At the BLYP level, tetragonal Na3BrI2 (I4/mmm) shows an electron effective mass of 0.30 m_e.